Computed values

When ordered Zr<sub>0.6</sub>Hf<sub>0.4</sub>O<sub>2</sub> in C2/m, no. 12 is calculated with GGA-PBEsol, the mean distance from the Hf site to its 7 nearest neighbours is 2.176 Å.